First-principles data

Task: estimate the PBEsol result for Si: silicon with 2 C, 1 Ge and 1 H added, and 1 Si removed, in charge state −1, structure ca52a8.
Answer: energy referenced to the starting point -0.52 eV